Simulation summary

Task: estimate the r²SCAN+rVV10 result for a Mg atom (bonded to 6 C, and to 2 O of the surface) of intact adsorbed MgCp2 on p(2×1)-O/Mo(110) (0.5 ML, threefold hollow) (surface coverage 0.89 nm⁻²) (remark: partly dissociated, with a bond stretched by over 18%).
Answer: Mg-C bond length (min) 2.34 Å, distance from Mg to its farthest bonded C neighbor 2.48 Å, d_min(Mg_ads–O_surf) 2.05 Å, largest Mg(adsorbate)–O(surface) bond distance 2.08 Å and height above the topmost non-hydrogen atom of the adsorbate-free surface 1.7 Å

Q: What does r²SCAN+rVV10 give for a Mg atom (bonded to 4 C, and to 4 Cu of the surface) of intact adsorbed MgCp2 on clean Cu(111) (surface coverage 1.14 nm⁻²) (remark: partly dissociated, with a bond stretched by over 18%; at best metastable, as a reacted form is lower)?
A: The Mg-C bond length (min) is 2.32 Å, the distance from Mg to its farthest bonded C neighbor is 2.45 Å, the d_min(Mg_ads–Cu_surf) is 2.59 Å, the largest Mg(adsorbate)–Cu(surface) bond distance is 3.13 Å and the height above the topmost non-hydrogen atom of the adsorbate-free surface is 2.2 Å.